We ran r2SCAN on C substituting for Si at the coincidence interface of C54 TiSi2(001) with Ta-terminated WC-type TaN(0001) (lowest-energy site, 1 solute per 1.38 nm² of interface area, 7:19 surface unit-cell matching, 4.2° relative rotation, TaN strains -1.2% and -1.8%, a ≤ b ≤ c axis order) (remark: an idealized interface, with no sites tried inside the TaN; the host has moments that may be an artifact) and found that its closest C-Si separation at the solute atom is 2.04 Å, its closest C-Ti separation at the solute atom is 2.25 Å, its closest C-Ta separation at the solute atom is 2.42 Å, its QTAIM charge of the C solute is -2.10 e and its volume of the Voronoi polyhedron around the C solute is 11.1 Å3.